{"formula": "amorphous InGaZnO4 (cooled at 3 K/ps)", "case": "Ga atom (bonded to 4 O at 1.82 to 1.86 Å), defect-free, quenched sample 3", "xc": "LAK on r2SCAN geometries", "remark": "such values missed their lab check; a learned potential made the glass", "quadrupole coupling C_Q of ⁷¹Ga [MHz]": 11.7}